DFT results

We ran r²SCAN+rVV10//rev-vdW-DF2 on the reaction CH₃C(O)O* + O* → CH₂C(O)O* + OH* on the Mo(111) surface (remark: the same calculation in rev-vdW-DF2 missed its lab check) and found that its E_a relative to separately adsorbed reactants is 0.66 eV.

We ran PBEsol on polar orthorhombic (Pca21) HfO₂ with Ca on 6.25% of the cation sites and compensating vacancies on 3.12% of the O sites ((111) film, equibiaxial strain +2%, one SQS realization, cell contents Hf₃₀Ca₂O₆₂) (remark: not checked against measurements) and found that its theoretical electronic band gap (counting any defect levels) is 3.64 eV.